Calculated properties

DFT-r2SCAN gives CoNi3Cu4 (Cmm2) a lattice constant a of 5.037 Å, a lattice constant b of 6.997 Å and a lattice constant c of 5.011 Å.
DFT-r2SCAN predicts that a Cd-on-Al substitution (6-fold site) in Sr₂CaAg₂Al₇ (C2/m) (substituted fraction x = 1/21) has a lattice constant a of 9.906 Å, a lattice constant b of 5.720 Å, a lattice constant c of 9.699 Å, a mean distance from the doped site to its 6 nearest neighbours of 2.955 Å and a change in volume per atom of 0.755 %.
DFT-r2SCAN predicts that Hf₂CuAs₄ (P4̄m2) has a lattice constant a of 3.742 Å and a lattice constant c of 9.112 Å.
DFT-r2SCAN gives YGaCO (C2/m) a lattice constant a of 6.020 Å, a lattice constant b of 3.476 Å, a lattice constant c of 10.65 Å, a density of 5.664 g/cm³, a mean distance to the nearest neighbour of 2.096 Å and a mean distance from Ga to its 4 nearest neighbours of 2.072 Å.
DFT-r2SCAN gives a Ga-on-vanadium substitution in YVO₄ (yttrium vanadate) (I4₁/amd) (substituted fraction x = 1/8) a lattice constant a of 7.137 Å, a lattice constant c of 6.323 Å, a mean distance from the doped site to its 4 nearest neighbours of 1.826 Å and a change in volume per atom of 0.841 %.
DFT-r2SCAN gives La₂PdAl₂ (C2/m) a lattice constant a of 10.89 Å, a lattice constant b of 4.736 Å and a lattice constant c of 10.30 Å.
DFT-r2SCAN predicts that AuCu₈ (I4/mmm) has a lattice constant a of 7.748 Å, a lattice constant c of 3.646 Å, a density of 10.70 g/cm³, a mean distance to the nearest neighbour of 2.505 Å and a shortest distance between two atoms of 2.487 Å.
DFT-HSE06 gives S substituting for O (site 1 of 2) in Ni2InTaO6 (R3) (1 in 24) a lattice constant a of 5.254 Å, a lattice constant c of 14.28 Å, a mean distance from the doped site to its 4 nearest neighbours of 2.300 Å and a change in volume per atom of 2.856 %.
DFT-r2SCAN predicts that Sc substituting for Y (next to 1 Ni and 6 Pt) in Y3Pt2Ni (P21/m) (1 in 12) has a lattice constant a of 5.503 Å, a lattice constant b of 4.377 Å, a lattice constant c of 10.66 Å, a mean distance from the doped site to its 7 nearest neighbours of 2.868 Å and a change in volume per atom of -1.411 %.
DFT-PBEsol gives Cr₃W₄CN₆ (P3m1) a lattice constant a of 2.797 Å and a lattice constant c of 19.07 Å.
DFT-r2SCAN predicts that a Mn-on-Sn substitution in ilmenite-type calcium metastannate (substituted fraction x = 1/6) has a lattice constant a of 5.447 Å, a lattice constant c of 15.25 Å, a mean distance from the doped site to its 6 nearest neighbours of 1.952 Å and a change in volume per atom of -2.332 %.
DFT-r2SCAN predicts that a Cr-on-Ag substitution in chalcopyrite silver aluminium diselenide (substituted fraction x = 1/10) has a lattice constant a of 5.992 Å, a lattice constant c of 10.94 Å, a mean distance from the doped site to its 4 nearest neighbours of 2.611 Å and a change in volume per atom of -0.273 %.
DFT-r2SCAN gives Ti substituting for Hf (3-fold site) in Hf4SeS (P-6m2) (1 in 16) a lattice constant a of 3.400 Å, a lattice constant c of 11.94 Å, a mean distance from the doped site to its 3 nearest neighbours of 2.581 Å and a change in volume per atom of -0.938 %.
DFT-r2SCAN gives MgAu6Zn5 (C2/m) a lattice constant a of 7.864 Å, a lattice constant b of 13.21 Å and a lattice constant c of 4.456 Å.
DFT-r2SCAN gives La₄AlSbS₂ (P2/m) a lattice constant a of 7.678 Å, a lattice constant b of 4.309 Å, a lattice constant c of 7.615 Å, a density of 5.347 g/cm³, a mean distance to the nearest neighbour of 3.058 Å and a mean distance from S to its 6 nearest neighbours of 3.028 Å.
DFT-r2SCAN gives RuCu₃Al₄ (P4/mmm) a lattice constant a of 4.174 Å and a lattice constant c of 5.959 Å.